Simulation summary

HSE06-D3(BJ)//r2SCAN+rVV10 gives an inhibitor layer of (3-aminopropyl)triethoxysilane (bound by APTES + H* → SiC7H18NO2* + C2H6O) on methylated amorphous SiO$_2$ with 2.8 × 10¹⁴ Si-CH$_3$/cm² and 1.4 × 10¹⁴ OH/cm² (SiOCH model) (1.45 nm² cell) (remark: r2SCAN+rVV10 missed its lab check on layers' densities and losses; another form might fill its gaps; one patch of a glass that a learned potential made; the slab may have a lower form; this layer may not form) a saturation coverage, until sites run out or further molecules gain over 0.6 eV less than the first of 0.7 molecules per nm². RPBE//r2SCAN+rVV10 gives an inhibitor layer of acetic acid (bound by AcOH → C2H3O* + O* + ½ H2) on pristine Mo(110) (1.54 nm² cell) (remark: r2SCAN+rVV10 missed its lab check on layers' densities and losses; the first product reacted further) a saturation coverage, until sites run out or further molecules gain over 1.7 eV less than the first of 3.9 molecules per nm². optB88-vdW//r2SCAN+rVV10 gives an inhibitor layer of 3-hexyne (bound by hexyne → C6H9* + ½ H2) on pristine Cu(111) (1.48 nm² cell) (remark: r2SCAN+rVV10 missed its lab check on layers' densities and losses) a saturation coverage, until sites run out or further molecules gain over 0.7 eV less than the first of 3.4 molecules per nm². ωB97M-V//r2SCAN+rVV10 gives an inhibitor layer of (dimethylamino)trimethylsilane (bound by SiMe3(NMe2) → SiC4H12N* + CH3*) on bare amorphous Al2O3 (1.11 nm² cell) (remark: r2SCAN+rVV10 missed its lab check on layers' densities and losses; one more molecule would fit; one patch of a glass that a learned potential made) a saturation coverage, until sites run out or further molecules gain over 0.9 eV less than the first of 0.9 molecules per nm². rev-vdW-DF2//r2SCAN+rVV10 gives an inhibitor layer of 1,2-ethanedithiol (bound by ethanedithiol → C2H5S2* + ½ H2) on pristine Ru(0001) (1.57 nm² cell) (remark: r2SCAN+rVV10 missed its lab check on layers' densities and losses) a saturation coverage, until sites run out or further molecules gain over 2.0 eV less than the first of 3.8 molecules per nm².